Simulation summary

| crystal | symmetry | system | theory | remark | result | experimental value |
|---|---|---|---|---|---|---|
| monoclinic AgZnAlTe3 | Cm | - | r2SCAN | - | atomic volume 30.0 A^3/atom | - |
| PbB2GeO6 | R-3 | - | B3LYP | - | atomic volume 11.4 A^3/atom | - |
| FrK4Br5 | Immm | - | HSE06 | - | calculated E_g 5.19 eV | - |
| hexagonal CaNiCuSi | P-6m2 | - | r2SCAN | - | basal-plane ρ_e-ph at 300 K 7.441 μΩ cm; phonon-limited resistivity along the c axis at 300 K 63.50 μΩ cm; electron-phonon interaction constant lambda 0.275; electron mean free path (EMFP) at 300 K 11.52 nm | - |
| γ-InSe | R3m | +2.25% shear deformation between [1-100] and [11-20] | rVV10 | doubtful: the gap is so narrow that the bands may be crossed or inverted | calculated lowest direct band-gap energy E_dir 0.075 eV | unstrained InSe (rhombohedral, R3m): smallest direct gap = 1.35 eV |
| rhombohedral CsNa2Sb | R3m | - | MACE-MPA-0 (machine-learned potential) | - | bulk modulus 11 GPa | - |
| cubic PdLiIn2 | Fm-3m | - | PBEsol | - | density of states N(E) averaged over approximately E_F ± 0.2 eV 0.265 states/eV per atom; average band velocity magnitude at E_F 10.37 10⁵ m/s; isotropically averaged Drude plasma energy 6.801 eV; direction-averaged resistivity scaling figure of merit (ρ_0λ) 12.30 10⁻¹⁶ Ω m² | - |
| monoclinic Na2YBiTe3Se | Pm | under biaxial strain of -2% in the (010) plane | PBEsol | - | atomic volume 29.2 A^3/atom | - |
| trigonal Ti3S4Se2 | P3m1 | - | rVV10 | - | minimum optical phonon frequency ω_min at the Γ point (imaginary modes negative) 26.56 1/cm | - |
| rhombohedral Ca2PtB | R3m | - | mBEEF | - | calculated E_g 0.00 eV | - |
| CuZr2As3 | P-4m2 | - | WC | - | density of states N(E) averaged over approximately E_F ± 0.2 eV 0.399 states/eV per atom | - |
| orthorhombic MgZn3Se3Te | Amm2 | under biaxial strain of -3% in the (001) plane | r2SCAN | - | minimum optical phonon frequency ω_min at the Γ point (imaginary modes negative) 45.74 1/cm; one-third of the trace of the high-frequency dielectric tensor 6.172; n_∞ (orientational average) 2.484 | - |